First-principles data

* Mg$_2$NiAg (P4/mmm, no. 123), neutral silver on the nickel site (AgNi), pure-element reservoirs, 32-atom supercell: HSE06 (remark: doubtful: it includes the strain energy of another functional's geometry) E$_{form}$ 0.18 eV
* LaPdIn (P31m, no. 157), neutral missing palladium atom (VPd) (next to 6 In and 3 La), pure-element reservoirs, 27-atom supercell: HSE06 (remark: doubtful: it includes the strain energy of another functional's geometry) E$_{form}$ 2.12 eV
* Zr$_2$V$_3$W (R$\bar{3}$m, no. 166), neutral missing zirconium atom (Va$_{Zr}$), pure-element reservoirs, 24-atom supercell: r²SCAN E$_{form}$ 4.78 eV
* TiNb4WC4 (P-1), neutral Nb vacancy (site 2 of 2), 30-atom cell, from the pure elements: r²SCAN E$_{form}$ 4.16 eV
* Y$_2$CI$_2$ (P$\bar{3}$m1, no. 164), neutral missing yttrium atom (VY), pure-element reservoirs, 45-atom supercell: r2SCAN+D3(BJ) E$_{form}$ 6.77 eV
* WMo$_3$P$_6$As$_2$ (Cm, no. 8), neutral tungsten on the arsenic site (WAs) (next to 3 Mo and 1 P), pure-element reservoirs, 36-atom supercell: HSE06 (remark: doubtful: it includes the strain energy of another functional's geometry) E$_{form}$ 3.93 eV
* Ga$_5$AlN$_6$ (C222, no. 21), neutral missing gallium atom (VGa) (site 2 of 3), pure-element reservoirs, 24-atom supercell: vdW-DF (remark: doubtful: it includes the strain energy of another functional's geometry) E$_{form}$ 6.52 eV
* Sn2Ge5C (Pm), neutral C interstitial, 32-atom cell, from the pure elements: r²SCAN E$_{form}$ 1.68 eV
* KCu2TaSe4 (Pm), neutral O interstitial, 32-atom cell, from the pure elements: HSE06 (remark: doubtful: it includes the strain energy of another functional's geometry) E$_{form}$ -0.92 eV
* Au4Ag5InSn2 (P3m1), neutral Sn-on-In antisite, 48-atom cell, from the pure elements: MS-PBEl (remark: doubtful: it includes the strain energy of another functional's geometry) E$_{form}$ 0.12 eV
* NiAsO$_2$ (P1, no. 1), neutral missing oxygen atom (VO) (site 1 of 4), pure-element reservoirs, 32-atom supercell: r²SCAN (remark: not the ground state) E$_{form}$ 3.07 eV
* PbBrI (R$\bar{3}$m, no. 166), neutral interstitial copper (Cu$_{i}$), pure-element reservoirs, 24-atom supercell: MACE-MPA-0+D3(BJ) (machine-learned potential) (remark: doubtful) E$_{form}$ 1.07 eV